First-principles data

formula  symmetry  system  method  remark  surface energy γ [J/m^2]
ZnGe₃Sb₂(001) surface  Pmma  -  r2SCAN+rVV10  -  0.7
CaNi₄Ga₂(201) surface  P4₂/mnm  spin-restricted  r²SCAN  -  1.5
Ti₂Nb₇MoTe₁₂S₄(0001) surface  P-6m2  -  r²SCAN  -  0.5
La2Rh3Ge  R-3m  (10-14) surface  PBEsol  -  1.5
BaSi(PO₄)₂(11-2) surface  C2/m  -  r²SCAN  -  0.7
Li₂Au₅Al(010) surface  Pbam  -  r²SCAN  -  1.0
Ti₄Mn₂N(111) surface  Fd-3m  -  r²SCAN  -  1.9
La₅Cr₅O₁₄(110) surface  C2/c  -  r2SCAN+U  may be polar  1.6